Within HSEsol+SOC, the (010) face of VNiGe in P2_1/m (film thickness 4.0 Å) (remark: doubtful: it includes the strain energy of another functional's geometry) is found to have an E_surf of 2.21 J/m^2.
Within HSE, the (110) face of YB6 in Pm-3m (film thickness 14.4 Å) (remark: doubtful: it includes the strain energy of another functional's geometry) is found to have an E_surf of 2.95 J/m^2.
The (100) surface of Fe4CoPt3 in I4/mmm (5.6 Å film) was studied in HISS (remark: doubtful: it includes the strain energy of another functional's geometry), where its E_surf equals 1.73 J/m^2.
The (10-10) face of Ba2Al in P-62m (film thickness 7.6 Å) was studied in DFT-LDA (remark: doubtful: it includes the strain energy of another functional's geometry), where its E_surf equals 0.63 J/m^2.